Calculated properties

## PbCd<sub>5</sub>S<sub>6</sub> in Pm, neutral sulfur vacancy defect (site 4 of 6), 24-atom host supercell, chemical potentials taken from the elemental phases
DFT (r2SCAN) results
defect formation energy: 3.08 eV

## C40 CrSi2 in P6222, Br substituting for Si, 1 in 18
DFT (PBEsol) results
remark: doubtful: the moment doesn't fit the electron count, so bands are partly filled on this k-mesh
net spin moment of the cell: 1.148 μB
largest spin moment on one atom: 0.282 μB

## CaRu2As2 in I4/mmm, Sn substituting for As, 1 in 10
DFT (PBEsol) results
density of states within about 0.4 eV of the Fermi level: 0.379 states/eV per atom

## RbSnCl<sub>2</sub>I in P-1, neutral helium at an interstitial site, supercell size: 30 atoms
sX-LDA results
calculated widest gap near the Fermi level: 2.379 eV
calculated gap between filled and empty levels: 2.379 eV

## (010)-oriented CdHgZnSe<sub>3</sub> surface in Cm, 6.3 Å thick film
hybrid DFT (HSE06) results
calculated band gap: 2.11 eV

## Fe<sub>9</sub>ReGe<sub>8</sub> in P-62m, far configuration
MS-B86bl results
density of states within about 0.4 eV of the Fermi level: 0.658 states/eV per atom
spin polarisation near the Fermi level: -21.54 %
net spin moment of the cell: 29.5 μB
largest spin moment on one atom: 1.820 μB

## Ga<sub>2</sub>SnBi<sub>2</sub> in I4/mmm, lead at the tin position, 1 of 5 replaced
SOGGA11 results
density of states within about 0.4 eV of the Fermi level: 0.523 states/eV per atom

## Sc4Rh2CuZn in R-3m
SG4 results
remark: doubtful: it includes the strain energy of another functional's geometry
energy of formation: -0.61 eV/atom

## (010)-oriented Cu<sub>2</sub>O<sub>3</sub> surface in Fdd2, 5.9 Å thick film
HISS results
calculated smallest direct gap: 2.183 eV

## CsNaZnS<sub>2</sub>, (001) film, slab thickness of about 8 Å, indexed in the ordered cell, S atoms nearest the surface replaced with O
DFT (PBEsol) results
mean distance to the nearest neighbour: 2.296 Å
height between the outermost atoms: 5.734 Å
distance from a replaced site to the nearest atom of the rest of the film: 1.811 Å

## W in Im-3m, La substituting for W, 1 in 32
hybrid DFT (HSE06) results
substitution energy: 5.00 eV

## Al2Se5 in C2/m, sheet, 4 layers
DFT (LDA) results
electron affinity: 4.21 eV

## Ba<sub>2</sub>CN<sub>2</sub>Br<sub>2</sub> in C2/m
PET-OMat-S (machine-learned potential) results
volume: 27.7 Å³/atom

## (010)-oriented Ba<sub>3</sub>Ga<sub>2</sub>Ge<sub>2</sub> surface in Immm, 5.0 Å thick film
DFT (r2SCAN) results
work function: 2.31 eV

## Ca8Pt5Au in I-4, neutral Ca vacancy (site 1 of 2), 28-atom cell, from the pure elements
DFT (r2SCAN) results
defect formation energy: 1.72 eV

## CrPS<sub>3</sub>Te in C2/m, sheet, 1-layer
DFT (LDA) results
remark: doubtful: it includes the strain energy of another functional's geometry
energy of formation: -0.26 eV/atom

## (110)-oriented PtAuAg<sub>2</sub> surface in Pmm2, 9.2 Å thick film
hybrid DFT (HSE06) results
calculated band gap: 0.00 eV

## Ni<sub>4</sub>CuIn in F-43m, silver at the nickel position, 1 of 16 replaced
vdW-DF results
remark: not the ground state; doubtful
density of states within about 0.4 eV of the Fermi level: 0.982 states/eV per atom

## RhSbSe in P2<sub>1</sub>3, lead at the antimony position, 1 of 16 replaced
PET-OMAD-S (machine-learned potential) results
substitution energy: 0.83 eV

## ZrS in P4/nmm, bromine at the sulfur position, 1 of 16 replaced
DFT (r2SCAN) results
density of states within about 0.4 eV of the Fermi level: 0.549 states/eV per atom

## Mo<sub>2</sub>SSe<sub>3</sub> in Pmm2, chromium at the molybdenum position (site 3 of 4), 1 of 8 replaced
rVV10 results
substitution energy: 0.79 eV

## CaPb<sub>3</sub> in Pm-3m
DFT (r2SCAN) results
lattice constant a: 4.923 Å
experiment: a = 4.901 Å (Cu3Au type, at 75.2 at.% Pb)

## Eu2Mg4SiGe3 in Amm2
DFT (PBEsol) results
volume: 21.5 Å³/atom

## V<sub>3</sub>Cu in Cmmm
HISS results
calculated band gap: 0.00 eV